First-principles data

According to PBEsol, potassium zinc arsenide (KZn2As2) (I4/mmm) has a logarithmically averaged phonon energy ħω_log of 8.0 meV and an electron–phonon coupling constant times mean square phonon energy of 58 meV².
According to PBEsol, CaTi4CN4 (R-3m) has a logarithmically averaged phonon energy ħω_log of 39.0 meV, a London penetration depth λL in the clean limit of 56 nm, a ξ0 (clean limit) of 146 nm, a spread of SC gap Δ(k) over the FS of 39 % and an electron–phonon coupling constant times mean square phonon energy of 1134 meV².
According to PBEsol, HgCd (P4/mmm) has a logarithmically averaged phonon energy ħω_log of 3.8 meV, a London penetration depth λL in the clean limit of 31 nm, a ξ0 (clean limit) of 420 nm, a spread of SC gap Δ(k) over the FS of 51 % and an electron–phonon coupling constant times mean square phonon energy of 31 meV².
According to PBEsol, Pd2AgCd intermetallic (I4/mmm) has a logarithmically averaged phonon energy ħω_log of 12.5 meV and an electron–phonon coupling constant times mean square phonon energy of 19 meV².
At the PBEsol level, ScRhGeH (P4/nmm) shows a logarithmically averaged phonon energy ħω_log of 23.6 meV, a London penetration depth λL in the clean limit of 64 nm, a ξ0 (clean limit) of 288 nm, a spread of SC gap Δ(k) over the FS of 48 % and an electron–phonon coupling constant times mean square phonon energy of 755 meV².
At the PBEsol level, Pb4AsSe3 (R-3m) shows a logarithmically averaged phonon energy ħω_log of 8.3 meV, a London penetration depth λL in the clean limit of 83 nm, a ξ0 (clean limit) of 98 nm, a spread of SC gap Δ(k) over the FS of 37 % and an electron–phonon coupling constant times mean square phonon energy of 84 meV².
According to PBEsol, Zr3Ru intermetallic (P4/mmm) has a logarithmically averaged phonon energy ħω_log of 16.3 meV, a London penetration depth λL in the clean limit of 49 nm, a ξ0 (clean limit) of 250 nm, a spread of SC gap Δ(k) over the FS of 58 % and an electron–phonon coupling constant times mean square phonon energy of 168 meV².
At the PBEsol level, Ba5Al5Pb intermetallic (P-6m2) shows a logarithmically averaged phonon energy ħω_log of 10.6 meV, a London penetration depth λL in the clean limit of 99 nm, a ξ0 (clean limit) of 2804 nm and an electron–phonon coupling constant times mean square phonon energy of 96 meV².